DFT results

DFT-PBE run on trigonal TiSiC2 (P3m1), Bi at the Si position (site 4 of 4), 1 out of 12 finished: substitution energy = 3.63 eV
PET-OMat-S+D3(BJ) (machine-learned potential) run on γ-indium(II) selenide (R3m), S at the Se position (site 1 of 2), 1 out of 14 finished: substitution energy = -0.21 eV